{"compound": "amorphous indium gallium oxide with an atomic In:Ga ratio of 2:1", "system": "In atom (bonded to 6 O at 2.06 to 2.26 Å), quenched structure 3, no defects", "method": "HSE06 on r2SCAN geometries", "remark": "such values missed their lab check, which had only other elements; a learned potential made the glass", "¹¹⁵In quadrupolar coupling constant C_Q [MHz]": -198}